Computed values

C10H8N4O2 (P-1, triclinic) | r2SCAN+rVV10 | 2p-projected electron count per N site in the occupied bands 2.8 | barycentre of the filled part of the N 2p band referenced to the valence band edge Ev -5.01 eV
Sr3TcO6 (P21/c) | r2SCAN | 4d-projected electron count per Tc site in the occupied bands 4.3 | technetium 4d band centre (filled states only, Fermi level at zero) -5.51 eV | 2p-projected electron count per O site in the occupied bands 5.1 | oxygen 2p band centre (filled states only, Fermi level at zero) -3.33 eV
Y4ZrSb5 (I4/mmm, tetragonal) | r2SCAN+rVV10 | 4d-projected electron count per Y site in the occupied bands 2.0 | 4d-projected electron count per Zr site in the occupied bands 2.9 | zirconium 4d band centre (filled states only, Fermi level at zero) -2.64 eV | 5s-projected electron count per Sb site in the occupied bands 1.5 | antimony 5s band centre (filled states only, Fermi level at zero) -9.56 eV | 5p-projected electron count per Sb site in the occupied bands 3.9
Cs8As2Te (Immm) | r2SCAN+rVV10 | 5s-projected electron count per Te site in the occupied bands 1.8 | barycentre of the filled part of the Te 5s band referenced to the valence band edge Ev -10.60 eV | 5p-projected electron count per Te site in the occupied bands 5.4 | barycentre of the filled part of the Te 5p band referenced to the valence band edge Ev -2.13 eV
Tl3VSe2S2 (Fmm2, orthorhombic) | r2SCAN+rVV10 | 6s-projected electron count per Tl site in the occupied bands 1.8 | barycentre of the filled part of the Tl 6s band referenced to the valence band edge Ev -4.12 eV | 6p-projected electron count per Tl site in the occupied bands 1.0 | 3d-projected electron count per V site in the occupied bands 3.7 | barycentre of the filled part of the V 3d band referenced to the valence band edge Ev -2.03 eV | 4p-projected electron count per Se site in the occupied bands 4.4
PbMg(BO3)2 (R-3, rhombohedral) | r2SCAN | 6s-projected electron count per Pb site in the occupied bands 1.0 | barycentre of the filled part of the Pb 6s band referenced to the valence band edge Ev -7.38 eV | 6p-projected electron count per Pb site in the occupied bands 0.9 | barycentre of the filled part of the Pb 6p band referenced to the valence band edge Ev -4.14 eV | 2p-projected electron count per B site in the occupied bands 1.0 | barycentre of the filled part of the B 2p band referenced to the valence band edge Ev -4.23 eV
Hf2TiNi3PdAs4 (Pm, monoclinic) | r2SCAN | 5d-projected electron count per Hf site in the occupied bands 3.2 | hafnium 5d band centre (filled states only, Fermi level at zero) -3.35 eV | 3d-projected electron count per Ti site in the occupied bands 3.0 | titanium 3d band centre (filled states only, Fermi level at zero) -2.33 eV | 3d-projected electron count per Ni site in the occupied bands 8.9 | nickel 3d band centre (filled states only, Fermi level at zero) -2.24 eV
La2FeN3 (C2/c, monoclinic) | r2SCAN | 5d-projected electron count per La site in the occupied bands 1.4 | barycentre of the filled part of the La 5d band referenced to the valence band edge Ev -2.48 eV | 4f-projected electron count per La site in the occupied bands 0.2 | barycentre of the filled part of the La 4f band referenced to the valence band edge Ev -1.59 eV | 3d-projected electron count per Fe site in the occupied bands 6.1 | barycentre of the filled part of the Fe 3d band referenced to the valence band edge Ev -3.43 eV